First-principles data

| Formula | Symmetry | Case | Functional | Remark | Barrier to splitting gaseous H2 in r2SCAN [eV] | Transition-state energy for splitting H2 in r2SCAN [eV] |
|---|---|---|---|---|---|---|
| Pd₅Cu₄Be₉ | P4/mmm | (110) face | r2SCAN | on the PdBe side of (110), next to Pd | 0.24 | 0.24 |